Simulation summary

Formula & Symmetry & Functional & Formation energy [eV/atom] \\
\hline
As$_3$Cd$_2$NSi$_2$ & C2 & r2SCAN & -0.2 \\